DFT results

Q: What does LDA give for the Ta-Cu-Al compound TaCu3Al2 (P4/mmm, no. 123)?
A: The density of states within about 0.2 eV of the Fermi level is 0.304 states/eV per atom.

Task: estimate the r²SCAN result for the magnesium mercury telluride MgHgTe2 (P3m1, no. 156) (P = 3 GPa).
Answer: calculated band gap 0.80 eV

Q: What does EAM (force field) give for L12 Ni3Fe (uniaxial strain ∥ [110]: -3%, transverse dimensions constant)?
A: The energy relative to the unstrained cell is 9.917 meV/atom and the uniaxial stress, positive in tension is -10.02 GPa.

Task: estimate the r²SCAN result for the rhodium zinc silicide Rh2ZnSi2 (P4/mbm, no. 127).
Answer: density 8.023 g/cm³, mean distance to the nearest neighbour 2.515 Å, lattice constant a 7.011 Å, lattice constant c 2.756 Å and mean distance from the Zn site to its 14 nearest neighbours 2.881 Å

Q: What does PBEsol give for the scandium zirconium selenide Sc2ZrSe4 (Cmmm, no. 65)?
A: The bulk modulus is 70 GPa.

Task: estimate the r2SCAN+D3(BJ) result for Ba4Te3Se (Pm-3m) (on the lattice of Ba4PoTe3).
Answer: calculated band gap 2.13 eV

Task: estimate the r²SCAN result for the cesium thallium chloride Cs3TlCl4 (I4/mmm, no. 139).
Answer: density 3.817 g/cm³, mean distance to the nearest neighbour 3.351 Å, lattice constant a 6.875 Å, lattice constant c 13.71 Å and mean distance from Cs to its 6 nearest neighbours 3.460 Å

Task: estimate the PBEsol result for the Zr-Ni-Ga compound Zr2Ni2Ga (Cmmm, no. 65).
Answer: volume 15.9 Å³ per atom